1. baddeleyite-type hafnium oxide, Ta(Hf)-In(Hf), charge -1, spin 1/2, about C1 symmetry, nucleus: O with 1 Hf at 2.01 Å, 1 Ta at 2.01 Å and 1 In at 2.24 Å, 2.01 Å from the atom with the most spin: HSE (remark: the sign means little, as η is near 1) electric quadrupole interaction constant eQV_zz/h of O-17 1.46 MHz, quadrupole asymmetry parameter 0.98